When Sn₇C in Cm, #8 is calculated with r2SCAN, the theoretical band gap is 0.00 eV.

When a sheet of FeOCl is calculated with PBEsol, the net magnetic moment μ is 1.36 μB/atom.

We ran HSE06@PBE on a two-dimensional crystal of Hf₂N₂FBr (remark: doubtful) and found that its ionisation energy is 7.24 eV.

Experiment gives unstrained BaTiO3 (tetragonal, P4mm) a smallest direct gap of 3.05 eV (single crystal, 298 K, from k^2 extrapolation, optical absorption edge). When tetragonal BaTiO₃ in P4mm, #99 (under uniaxial strain of -3% in the [001] direction) is calculated with PBEsol, the theoretical direct gap Eg,dir is 1.908 eV.